First-principles data

Formula, Space group, System, Functional, Remark, Result
HfWTiN3, P-3m1, -, WC, -, electronic DOS in a window of about ±0.4 eV centered on the Fermi energy 0.456 states/eV per atom
HfVSe2Te2, P-6m2, -, r²SCAN+rVV10, -, average volume per atom 25.4 Å³/atom
WSeS, P-6m2, 2/2 SL, rVV10, -, highest Γ-point phonon frequency of the simulation cell 403.4 cm^-1
K2HfH6, P-62m, (0001) plane strained biaxially by +1%, r2SCAN, -, lattice strain perpendicular to the (0001) planes -0.178 %
NaHF2, R-3m, -, CAM-B3LYP, -, calculated E_gap 12.26 eV
HfTiZnGa, I-4m2, -, r2SCAN, -, lowest zone-centre optic mode frequency (negative when imaginary) 155.2 cm^-1
Ni2As2O7, C2/m, at 15 GPa, HSE06, -, lowest zone-centre optic mode frequency (negative when imaginary) -131.7 cm^-1
NaBO2, Cc, -, PBEsol, -, calculated lowest direct band-gap energy E_dir 4.239 eV
Ge2LaNbO6, R3, -, r²SCAN+rVV10, -, lowest zone-centre optic mode frequency (negative when imaginary) -53.35 cm^-1
ordered Hg0.25Zn0.75Se, P3m1, -, Stillinger-Weber (force field), -, arithmetic mean of the Voigt and Reuss shear moduli 25.21 GPa; polycrystalline Young's modulus (Hill) 66.55 GPa; stiffness matrix element C11 104.3 GPa; stiffness matrix element C12 47.43 GPa; stiffness matrix element C13 40.06 GPa; stiffness matrix element C33 92.69 GPa
LaScIn2O6, R-3, -, PBEsol, -, stiffness matrix element C33 188.9 GPa; stiffness matrix element C44 43.56 GPa; VRH Poisson's ratio 0.309; polycrystalline longitudinal elastic wave velocity vl 5.932 km/s; polycrystalline transverse sound velocity 3.118 km/s; θD from the mean sound velocity 421.4 K
MnAl, P4/mmm, at p = 10 GPa, HISS, doubtful; without LO-TO splitting, highest Γ-point phonon frequency 324 cm^-1